{"compound": "α-cristobalite SiO2 (101) with silanol number α_OH = 4.9 nm⁻² (single silanols)", "system": "surface O atom (bonded to H and Si, and to Al of the adsorbate; donating an H bond to O; 0.1 Å below the adsorbate-free surface's top heavy atom) beside the adsorbed product of the step O-AlMe2* + H → O-AlMe* + CH4 (earlier: AlMe3 monomer binds at O-H and loses Me as CH4), coverage 0.61 per nm²", "method": "r2SCAN+rVV10", "remark": "the product may have lower forms", "bond distance R(O–H) [Å]": 0.98, "bond distance R(O–Si) [Å]": 1.68, "length of the O-Al bond to the adsorbed species [Å]": 2.03, "r(H···O) as hydrogen-bond donor [Å]": 2.23}
{"compound": "Al2Ti", "space_group": "Cmmm", "system": "jump of one matrix titanium atom into an adjacent vacant titanium site, 3.78 Å jump with fractional vector 0, -0.31, 0, with the a axis shorter than b", "method": "RPBE", "remark": "not checked against measurements; may depend on the cell's size; another atom leaves its site on the way", "migration barrier [eV]": 5.85}
{"compound": "wurtzite GaN", "space_group": "P63mc", "system": "interstitial Ru, net spin 0 μB at charge +2 and 1 μB at charge +1", "method": "DD-r2SCAN", "remark": "one charge is never the lowest (negative U)", "generalised configuration coordinate offset ΔQ between the +2 and +1 charge states [amu^½ Å]": 2.59, "peak atomic displacement for the +2/+1 charge-state pair [Å]": 0.20}
{"compound": "α-Al2O3", "space_group": "R-3c", "system": "N on O's site next to N on O's site, charge +1, spin 1/2, about C1 symmetry, nucleus: Al with 5 O at 1.84 to 1.99 Å and 1 N at 1.93 Å, 1.93 Å from the atom with the most spin", "method": "HSE06 hybrid DFT", "remark": "the isotropic part lacks core polarization", "isotropic component of the aluminum-27 hyperfine interaction [MHz]": -13.4, "²⁷Al anisotropic hyperfine constant b (A∥ = a + 2b) [MHz]": 1.47}
{"compound": "the gas-phase dissociative ionization e⁻ + GaCl3(thf) → GaCl3 + THF⁺ + 2 e⁻", "system": "thf: tetrahydrofuran", "method": "ωB97M-V//ωB97X-D3(BJ)", "remark": "not checked against measurements", "0 K thermochemical threshold energy [eV]": 10.45}
{"compound": "pristine Rh(111)", "system": "intact adsorbed BCl3, coverage 1.01 per nm²", "method": "r2SCAN on r2SCAN+rVV10 geometries", "remark": "at best metastable, as a reacted form is lower", "adsorbate-modified work function [eV]": 5.07}
{"compound": "Ti(NH2)Cl3(a) → Ti(NH)Cl3(a) + H(a) on TiN(100)-N/Ti", "method": "rev-vdW-DF2", "remark": "this method missed its lab check", "E_a from the adsorbed reactant [eV]": 1.38}
{"compound": "monolayer MoS2 with 2.9 S per nm² replaced by O", "system": "reaction S(surface) + H2O(g) → O(surface) + H2S(g), 1.40 nm² cell", "method": "rev-vdW-DF2//r2SCAN+rVV10", "remark": "not checked against measurements", "mean energy change of the reaction on going from zero to this coverage [eV]": 1.16, "average reaction energy from 0.7 per nm² to this coverage [eV]": 1.17}
{"compound": "separation of gas-phase V(SH) into neutral V and SH fragments", "method": "PBE0-D3(BJ)//ωB97X-D3(BJ)", "remark": "not checked against measurements; a ground state's spin is unsure", "ΔE_diss(0 K) [eV]": 3.62}
{"compound": "bond scission of adsorbed CH3C(O)O that gives CH2C(O)O* and H* on ruthenium (10-15)", "method": "harmonic transition-state theory on optB88-vdW//rev-vdW-DF2", "remark": "the same calculation in rev-vdW-DF2 missed its lab check on barriers", "base-10 logarithm of the forward reaction rate constant in s⁻¹ at 200 °C": 1.8, "base-10 logarithm of the forward reaction rate constant in s⁻¹ at 300 °C": 3.6, "base-10 logarithm of the forward reaction rate constant in s⁻¹ at 400 °C": 4.8, "log10 of the reverse rate coefficient in s⁻¹ per surface site at 300 °C, for unit coverages of the reacting species": 6.0}
{"compound": "bare Mo(110) surface", "system": "WF6 adsorbed, 1.12 nm² cell", "method": "RPBE//r2SCAN+rVV10", "remark": "not checked against measurements; the adsorbed molecule has a nearly broken bond", "molecular E_ads, negative for exothermic adsorption [eV]": -0.58}
{"compound": "a free-standing (110) film of 8 cation layers cut from monoclinic (P21/c) ZrO2", "system": "with 1 × (O added as a peroxide) on each face per 39 Å² cell", "method": "one-shot HSE06 on r2SCAN+rVV10 orbitals and geometries", "remark": "not checked against measurements", "surface energy σ (mean of both faces, relative to the crystal and free O2 at 0 K) [J/m²]": 1.54, "ΔE vs. bulk m-phase (P21/c) and free O2 at 0 K [meV per cation]": 461.7, "surface peroxide formation energy E_f per extra O atom (bare slab reference, O2 reservoir, negative if favorable) [eV]": 0.392, "ΔIP vs. bare film (bulk VBM reference, mean of both surfaces) [eV]": 0.49}
{"compound": "Ru(CO)2(NH3) → Ru(CO)2 + NH3 (gas phase)", "method": "B2GP-PLYP-D3(BJ)//ωB97X-D3(BJ)", "remark": "not checked against measurements", "ΔE_diss(0 K) [eV]": 1.55}
{"compound": "gas-phase electron-impact dissociative ionization RuF3 + e⁻ → F⁺ + RuF2 + 2e⁻", "method": "CCSD(T)//ωB97X-D3(BJ)", "remark": "not checked against measurements", "0 K thermochemical threshold energy [eV]": 20.43}
{"compound": "amorphous In-Ga-Zn oxide (In:Ga:Zn = 3:1:2)", "system": "O atom (bonded to 3 In and 1 Zn at 1.97 to 2.28 Å), defect-free, quenched sample 2", "method": "HSE06 on r2SCAN geometries", "remark": "such values missed their lab check; a learned potential made the glass; the sign means little, as η is near 1", "¹⁷O quadrupole coupling constant (C_Q) [MHz]": -1.29}
{"compound": "splitting of SiH3SiH2* into co-products SiH3* and SiH2* on the (110) face of tungsten", "method": "harmonic transition-state theory on RPBE//rev-vdW-DF2", "remark": "an adsorbate has partly split; the path may rise further; the barrier may be far too high, as the path may not begin at the reactant's lowest pose; only an estimate, as no saddle converged; further bonds break past the saddle", "base-10 logarithm of the forward reaction rate constant in s⁻¹ at 200 °C": -8.4, "base-10 logarithm of the forward reaction rate constant in s⁻¹ at 300 °C": -4.5, "base-10 logarithm of the forward reaction rate constant in s⁻¹ at 400 °C": -1.7}